When ordered MgS0.25Te0.75 [Pmn2_1] is calculated with HSE06, the heat of formation is -1.16 eV atom⁻¹.